PBEsol + Boltzmann transport with a constant mean free path gives Mg3Ir (P63cm) (r2SCAN structure) (remark: the same calculation in r2SCAN missed its lab check; the mean Hall coefficient's sign depends on the scattering that is assumed) a normal Hall coefficient at 295 K (low field along a, negative for n-type conduction) of 0.374 ×10⁻¹⁰ m³/C, a low-field ordinary Hall coeff. (295 K, B ∥ c, n-type negative) of -0.159 ×10⁻¹⁰ m³/C and an orientation-averaged normal Hall coefficient at 295 K (low field, negative for n-type conduction) of 0.196 ×10⁻¹⁰ m³/C.
transition-state theory on r2SCAN+rVV10 predicts that the reaction RuCpEt(CO)2 → Ru(C5H5)Et(CO)* + CO (RuCpEt(CO)2 = dicarbonyl(cyclopentadienyl)(ethyl)ruthenium) on SiOCH model surface of methylated a-SiO₂ (2.8 Si-CH₃/nm², 1.4 OH/nm²) (1.45 nm² supercell, gas pressure 10 Pa) (remark: this method missed its lab check on sticking probabilities; one patch of a glass that a learned potential made; the slab may have a lower form; with estimated vibrations) has a log10 of the site-normalized net reaction rate in s⁻¹ at 150 °C, with competing channels neglected of -18.5, a log10 of the site-normalized net reaction rate in s⁻¹ at 250 °C, with competing channels neglected of -15.1, a log10 of the site-normalized net reaction rate in s⁻¹ at 350 °C, with competing channels neglected of -12.9 and a log10 of the site-normalized net reaction rate in s⁻¹ at 450 °C, with competing channels neglected of -11.3.
LC-ωPBE-D3(BJ)/SMD//B3LYP-D4 with no outer waters and a literature proton hydration energy gives the aqueous equilibrium [Ti(H2O)7]⁴⁺ ⇌ [Ti(OH)(H2O)5]³⁺ + H2O + H⁺ (remark: the same calculation in ωB97M-V/SMD missed its lab check; the method's mean absolute error on like measurements is 4.1 log units) an ionisation constant pKa at 25 °C of -24.7.
DFT-HSE06 predicts that a-InGaZnO (In:Ga:Zn = 2:2:1) with one O atom replaced by N (O site, original bond lengths 1.84 Å (Ga), 2.02 Å (Zn), 2.09 Å (In)) (remark: a learned potential made the glass; not checked against measurements, and a related check on crystals missed; the RPA puts such levels lower in energy; one site in one model) has a charge-state transition level (+1/-1) under the CBM of 0.63 eV.
transition-state theory on rev-vdW-DF2//r2SCAN+rVV10 gives bis(ethylcyclopentadienyl)ruthenium adsorbed on a full inhibitor layer of trimethoxy(propyl)silane (bound by Si(nPr)(OMe)3 + H* → SiC5H13O2* + CH4O; 2.0 per nm²), less one molecule per cell, on amorphous TiO₂ with 4.1 OH per 100 Å² of surface (1.46 nm² supercell, gas pressure 10 Pa) (remark: not checked against measurements; one patch of a glass that a learned potential made; with estimated vibrations) a log10 θ_eq of the intact molecule at 250 °C, neglecting reactions of -7.1.
transition-state theory on RPBE with r2SCAN+rVV10's prefactor predicts that a lone Cu adatom on an Zn-doped Cu(100) surface (1/4 of top-layer sites substituted) (remark: not checked against measurements; the added element's arrangement is assumed; the prefactor is assumed, and may be tenfold off) has a rate constant k_ex(25 °C) per path for exchange with a surface atom of 390 s⁻¹, a rate constant k_ex(100 °C) per path for exchange with a surface atom of 39000 s⁻¹, a rate constant k_ex(250 °C) per path for exchange with a surface atom of 7.5e+06 s⁻¹ and a rate constant k_ex(400 °C) per path for exchange with a surface atom of 1.4e+08 s⁻¹.
RPBE//rev-vdW-DF2 gives the reaction Mo((CH3)3CN)(NH2)* → Mo((CH3)3CN)(NH)* + H* on Mo/N-terminated β-Mo2N(001) (remark: the program warned about an electronic state) a transition-state energy relative to the adsorbed reactant of 1.15 eV.
TASK predicts that V_O with added N near the a-Al₂O₃/a-In₃GaZn₂O₈ interface (0.4 Å into the a-Al₂O₃ from interface 2) (remark: one site in one model; a metastable level in HSE06; the same calculation in HSE06 missed its lab check) has a defect level (0/-1) above E_V of a-In₃GaZn₂O₈ of 0.58 eV.
TASK gives an O vacancy near the interface of SiO₂ on Si₀.₇₅Ge₀.₂₅(001) strained to Si (site in the amorphous SiO₂ film, 0.7 Å off interface 2, CN = 2 (Si)) (remark: one site in one model; the same calculation in HSE06 missed its lab check) a U_eff = E(q+1) + E(q−1) − 2E(q) at q = +1 of -1.76 eV.
r2SCAN+rVV10 predicts that one Li atom on a free-standing trigonal-prismatic (1H) MoS₂ monolayer missing one S atom from its upper face (remark: not checked against measurements; assumes that the spin changes freely) has a penetration barrier from above, relative to the landing site of 4.92 eV and a crossing barrier from the lower face to the upper face, with the landed adatom as initial state of 4.85 eV.
r2SCAN+rVV10 gives an MFM capacitor at V = 0 (film: Pca21 HfO₂ (001), both electrodes: WN (0001) with N termination) (8-cation-plane slab, WN of NiAs type strained in plane to fit the ferroelectric, abrupt interfaces, no domain walls, P taken relative to the cubic CaF2-type phase, planes counted from the interface where P points into the film) (remark: not checked against measurements; the electrode is strained by up to 6.7%; an electrode reconstructed) a layer-averaged cation Bader charge (cation layer 1) of 2.61 e, a layer-averaged cation Bader charge (cation layer 2) of 2.64 e, a layer-averaged cation Bader charge (cation layer 3) of 2.64 e, a layer-averaged cation Bader charge (cation layer 4) of 2.65 e, a layer-averaged cation Bader charge (cation layer 5) of 2.65 e and a layer-averaged cation Bader charge (cation layer 6) of 2.65 e.
r2SCAN-D4//ωB97X-D3(BJ) predicts that the gas-phase dissociative electron attachment e⁻ + GeMe3F → GeMe3 + F⁻ (remark: not checked against measurements) has a 0 K thermochemical threshold energy of 2.41 eV.
scalar-relativistic r2SCAN predicts that an isolated neutral Be–K atom pair (interaction energy as a fraction of the bare internuclear repulsion, lowest state identified) (remark: not checked against measurements) has a screening function at an interatomic distance of 0.07 Å of 0.627, a screening function at an interatomic distance of 0.1 Å of 0.532, a screening function at an interatomic distance of 0.125 Å of 0.470, a screening function at an interatomic distance of 0.15 Å of 0.419, a screening function at an interatomic distance of 0.2 Å of 0.342 and a screening function at an interatomic distance of 0.25 Å of 0.280.
DFT-r2SCAN predicts that the MnP-type NiSi 90° (1 0 0)/(0 1 0) asymmetric GB (remark: not checked against measurements) has a GB energy of 1.07 J m-2.
DFT-HSE06 gives the boron interstitial in diamond cubic Si (charge 0, spin 1/2, about Cs symmetry, nucleus: Si with 4 Si at 2.32 to 2.38 Å, 4.58 Å from the atom with the most spin) (remark: this charge is never the stable one; rough, as it's sensitive to the k-mesh; the isotropic part lacks core polarization) a ²⁹Si principal hyperfine coupling constant (smallest in magnitude) of -0.12 MHz, a ²⁹Si A-tensor principal component of second-largest magnitude of -1.09 MHz and a ²⁹Si principal hyperfine coupling constant of largest magnitude of -9.09 MHz.
LDA on r2SCAN+rVV10 geometries gives a free-standing (110) film of 2 cation layers cut from tetragonal (P42/nmc) Hf0.5Zr0.5O2 (indexed on a 3.6 × 3.6 × 5.2 Å cell, Hf and Zr in alternate planes, in-plane lattice relaxed, with areas as cut, bare, held to its symmetry) (remark: not checked against measurements) a bulk energy of the parent phase with respect to monoclinic P21/c bulk of 84.7 meV per cation.
DFT-r2SCAN predicts that an interstitially incorporated O₂ molecule in amorphous gallium-zinc oxide (Ga:Zn molar ratio of 1:2) (void-adjacent site where it sits as triplet O₂ in charge state 0, neither O bonded to a metal) (remark: a learned potential made the glass; not checked against measurements, and a related check on crystals missed; one site in one model; includes a lasting rearrangement of the glass) has a charge-state transition level (0/-2) under the CBM of 0.34 eV, a charge-state transition level (0/-1) under the CBM of 0.41 eV and a charge-state transition level (-1/-2) under the CBM of 0.27 eV.
DFT-r2SCAN predicts that Si on C's site at the antiphase boundary on (110) in SiC (F-43m) (after sliding sideways from the ideal structure, charge 0) has a nearest-neighbour distance of Si at the site closest to the fault plane of 1.824 angstrom, a nearest-neighbor distance of Si far from the fault of 2.147 angstrom and a defect relaxation volume away from the fault, in the bulk-like region of 15.9 Å^3.
HSE06 + a hydrogenic model with r2SCAN's band mass predicts that Be on Ge's site in diamond-cubic Ge (Fd-3m) (remark: an unsure finite-size correction; spin-orbit coupling matters here, and is left out; this method missed its lab check) has a charge-state transition level (0/-1) referenced to the VBM of 0.01 eV, a charge-state transition level (0/-1) under the CBM of 0.75 eV, a charge-state transition level (-1/-2) referenced to the VBM of 0.05 eV and a charge-state transition level (-1/-2) under the CBM of 0.71 eV. When Ge (Fd-3m) is measured, the defect level above the valence band is 24.81 meV (for Be, acceptor), the defect level above the valence band is 24.81 meV (for Be, acceptor, optical ionisation energy), the defect level above the valence band is 0.06 eV (for Be, acceptor, second level) and the defect level above the valence band is 24.81 meV, or 0.02481 eV (for Be, double acceptor, first level, optical ionisation).
r2SCAN-D4//ωB97X-D3(BJ) gives the gas-phase dissociative electron attachment e⁻ + SiH2(iPr) → SiH2⁻ + iPr (remark: not checked against measurements) a 0 K thermochemical threshold energy of 1.15 eV.
a collision-limit estimate on ωB97M(2)//PBE0-D3(BJ) predicts that the gas-phase reaction ScHCl2 → ScCl2 + H (remark: not checked against measurements) has a log₁₀ of the upper-bound high-pressure-limit rate coefficient in s⁻¹ at 200 °C of -15.5, a log₁₀ of the upper-bound high-pressure-limit rate coefficient in s⁻¹ at 300 °C of -10.0 and a log₁₀ of the upper-bound high-pressure-limit rate coefficient in s⁻¹ at 400 °C of -6.1.
DFT-HSE06 predicts that a zinc vacancy defect in B4 ZnO (charge -1, spin 1/2, about Cs symmetry, nucleus: Zn with 4 O at 1.96 to 1.98 Å, 3.56 Å from the atom with the most spin) has a ⁶⁷Zn quadrupolar coupling constant C_Q of -2.24 MHz, an asymmetry parameter of the electric-field-gradient (EFG) tensor of 0.10, a spin density integrated over the atom's Voronoi cell of -0.001 electrons, a p contribution to the site's PAW-sphere spin magnetisation of -0.001 electrons and an atomic d spin population ρ_d (PAW sphere) of 0.001 electrons.
r2SCAN+rVV10 predicts that the reaction [C11H19O2]* + HfCp(NMe2)3 → NMe2* + [C11H19O2]Hf(C5H5)(NMe2)2 (HfCp(NMe2)3 = (cyclopentadienyl)tris(dimethylamido)hafnium) at a full inhibitor layer of 2,2,6,6-tetramethyl-3,5-heptanedione (enol) (bound by Hthd + NH2* → C11H19O2* + NH3; 1.7 per nm²) on amorphous Si3N4 with 4.3 NH2 and 4.3 NH per nm² (1.16 nm² cell) (remark: not checked against measurements; from a constrained structure, not a true saddle; its edge-sharing tetrahedra may be unusually reactive; one patch of a glass that a learned potential made; the slab has a lower form) has an energy of the transition state with respect to the separated reactants of 6.86 eV and a ΔE‡ (from the adsorbed state) of 7.59 eV.
DFT-PBEsol gives monoclinic (P21/c) HfO₂ with Sc on 12.5% of cation sites and F on 6.25% of anion sites (zero stress, one Hf₂₈Sc₄O₆₀F₄ special quasirandom structure (SQS)) (remark: not checked against measurements) a minimum pseudocubic lattice parameter of 5.108 angstrom, a middle pseudocubic lattice parameter of 5.162 angstrom and a longest pseudocubic lattice parameter of 5.279 angstrom.